First-principles data

Within a collision-limit estimate on ωB97M(2)//PBE0-D3(BJ), the gas-phase reaction Ti(NEt2)(OMe)3 → Ti(NEt2)(OMe)2 + OMe (remark: not checked against measurements) is found to have a log10 of the upper limit to the high-pressure-limit rate constant (s⁻¹) at 200 °C of -25.4, a log10 of the upper limit to the high-pressure-limit rate constant (s⁻¹) at 300 °C of -17.5 and a log10 of the upper limit to the high-pressure-limit rate constant (s⁻¹) at 400 °C of -12.0.
Within a collision-limit estimate on ωB97M-V//PBE0-D3(BJ), the gas-phase reaction ZrCp2Cl2 → ZrCpCl2 + Cp (remark: not checked against measurements) is found to have a log10 of the upper limit to the high-pressure-limit rate constant (s⁻¹) at 200 °C of -19.6, a log10 of the upper limit to the high-pressure-limit rate constant (s⁻¹) at 300 °C of -12.6 and a log10 of the upper limit to the high-pressure-limit rate constant (s⁻¹) at 400 °C of -7.7.
Within a collision-limit estimate on ωB97M-V//PBE0-D3(BJ), the gas-phase reaction Ni(CO)3(NH3) → Ni(CO)2(NH3) + CO (remark: not checked against measurements; unsure, as CCSD(T) disagrees) is found to have a log10 of the upper limit to the high-pressure-limit rate constant (s⁻¹) at 200 °C of 8.4, a log10 of the upper limit to the high-pressure-limit rate constant (s⁻¹) at 300 °C of 10.2 and a log10 of the upper limit to the high-pressure-limit rate constant (s⁻¹) at 400 °C of 11.4.
the gas-phase reaction AlMe2(OiPr) → AlMe2 + OiPr was studied in a collision-limit estimate on ωB97M(2)//PBE0-D3(BJ) (remark: not checked against measurements), where its log10 of the upper limit to the high-pressure-limit rate constant (s⁻¹) at 200 °C equals -36.0, its log10 of the upper limit to the high-pressure-limit rate constant (s⁻¹) at 300 °C equals -26.3 and its log10 of the upper limit to the high-pressure-limit rate constant (s⁻¹) at 400 °C equals -19.5.